| formula | symmetry | case | functional | calculated E_gap [eV] |
|---|---|---|---|---|
| Fe5Ga | Cmmm, No. 65 | +1.6% biaxial strain parallel to (001), zero out-of-plane strain | WC | 0.00 |